Computed values

Crystal & Case & Functional & Remark & log_10 k(100 °C) for barrier crossing by the adsorbed reactant (k in s⁻¹) & log_10 k(200 °C) for barrier crossing by the adsorbed reactant (k in s⁻¹) & log_10 k(300 °C) for barrier crossing by the adsorbed reactant (k in s⁻¹) & log_10 k(400 °C) for barrier crossing by the adsorbed reactant (k in s⁻¹) \\
\hline
α-cristobalite SiO2(101) with 4.9 single silanols per nm² & reaction O-La(iPrCp)2* + H2O + H2O → O-La(iPrCp)(OH)* + iPrCpH + H2O (co-reactant's ligand exchange; following O-H* + La(iPrCp)3 → O-La(iPrCp)2* + iPrCpH; the grafted La is bonded to two O and two OH of the surface), 1.63 nm² cell & transition-state theory on RPBE//r2SCAN+rVV10 & r2SCAN+rVV10 missed its lab check on barriers; a higher saddle may lie on the way & -2.2 & 1.0 & 3.1 & 4.6 \\